DFT results

Crystal; Symmetry; Method; Result
sodium silver arsenide (Na2AgAs); No. 62; r2SCAN+rVV10; bulk modulus B 31 GPa
rhombohedral barium titanate; -; the study of doping limits (r2SCAN, against HSE06's band edges); "E_pin(p-type) − E_VBM 1.05 eV; n-type dopability limit below the conduction-band minimum (CBM) -0.58 eV"